First-principles data

| Compound | Case | Functional | Remark | Result |
|---|---|---|---|---|
| bare Ir(111) | ordered monolayer of the carboxylic acid C3H6O2 (R-COOH → RCOO* + ½ H2, R = ethyl) | r2SCAN+rVV10 on rev-vdW-DF2 geometries | this kind of calculation missed its lab check | coverage Γ of lowest E per molecule (tested at 3.93, 4.49 and 5.24) 4.49 molecules/nm² |
| m-HfO2 | substitutional Ca on the Hf site next to substitutional F on the O site, charge 0, spin 1/2, on the O site with 3 Hf at a mean 2.08 Å, about C1 symmetry, nucleus: Hf with 7 O at 2.02 to 2.34 Å, 2.04 Å from the atom with the most spin | r2SCAN on HSE06 geometries | this charge is never the stable one | spin density integrated over the atom's Voronoi cell -0.014 electrons |
| hydroxylated alpha-Al2O3(0001) (15.3 bridging OH/nm²) | one impact of a neutral 25 eV Ar atom, along the surface normal, aiming point 0.1 Å from the uppermost Al atom, trajectory missing H 0.8 Å above the top by 1.63 Å and H 0.8 Å above the top by 1.67 Å, 0 K slab, depth d > 0 below the host's highest atom, d < 0 above it | r2SCAN molecular dynamics | one trajectory, not a mean | projectile–nearest-atom separation at 67.5 fs 2.27 Å; projectile–nearest-atom separation at 88.5 fs 2.22 Å; projectile–nearest-atom separation at 103.5 fs 2.25 Å; projectile–nearest-atom separation at 117 fs 2.34 Å; projectile–nearest-atom separation at 129 fs 2.95 Å; projectile–nearest-atom separation at 141 fs 3.26 Å |
| amorphous 1:2:1 indium-gallium-zinc oxide | O atom (bonded to 1 In, 1 Ga and 1 Zn; 3.09 Å from the defect) at an O vacancy holding one H (charge -1; as H on metal; the missing O was bonded to 2 In, 1 Ga and 1 Zn; nearest metals Zn at 1.9 Å, In at 2.3 Å, In at 2.3 Å, Ga at 2.5 Å and In at 3.4 Å) | HSE06 on r2SCAN geometries | such values missed their lab check; a learned potential made the glass; it may ionize in a larger cell; metals trap two of the electrons, and in HSE06 such forms are almost never as stable as charge +1 | ¹⁷O quadrupole coupling C_Q (eQV_zz/h) 2.90 MHz |